Compound, Case, Method, Result
free pair of neutral oxygen and tantalum atoms, "lowest state found, positive when the dipole vector (− to +) points toward Ta", scalar-relativistic r²SCAN, dipole moment μ at an interatomic distance of 0.2 Å -1.09 D; dipole moment μ at an interatomic distance of 0.25 Å -1.59 D; dipole moment μ at an interatomic distance of 0.3 Å -2.27 D; dipole moment μ at an interatomic distance of 0.35 Å -1.82 D; dipole moment μ at an interatomic distance of 0.4 Å -0.70 D; dipole moment μ at an interatomic distance of 0.45 Å -0.39 D
gaseous MoMe(CO)3, name: tricarbonyl(methyl)molybdenum, ωB97M-V without VV10//ωB97X-D3(BJ), μ 1.94 D